Computed values

tetragonal Sc5Si3 (I4/mcm, No. 140), (101) surface, 11.9 Å thick by r²SCAN => specific surface energy 1.36 J m⁻²
TiAuIn2 (P4/mmm), Pb substituting for In, 1 in 16 by r²SCAN => energy of substitution 0.72 eV
trigonal Ba3SrNb2O9 (P-3m1, No. 164), H atom occupying an O lattice site (6-fold site), 1 in every 18 substituted by optB88-vdW (remark: doubtful) => total spin magnetic moment of the cell 0.498 μ_B, maximum site-projected spin moment 0.152 μ_B
orthorhombic RbCu2I3 (Pnma, No. 62), (100) surface, 13.9 Å thick by SCAN+rVV10 => E_vac − E_VBM 4.59 eV
CuAlTe2 (Pm), sheet, 1 layer by r²SCAN+D3(BJ) => electron affinity (EA) 3.22 eV
tetragonal RhCoNiAl3 (P4mm, No. 99), Cu atom occupying a Rh lattice site, 1 in every 4 substituted by r²SCAN => density of states within about 0.4 eV of the Fermi energy 0.353 states/eV per atom, near-E_F spin polarization 3.18 %, maximum site-projected spin moment 0.851 μ_B
trigonal Pd2SnSe3 (P-3, No. 147), neutral vacancy on the Pd sublattice (next to 4 Se and 2 Sn), 36-atom simulation cell by GAM => density of states within about 0.4 eV of the Fermi energy 0.441 states/eV per atom
rhombohedral VZrCN (R-3m, No. 166) by HSE (remark: doubtful: it includes the strain energy of another functional's geometry) => formation energy -1.02 eV per atom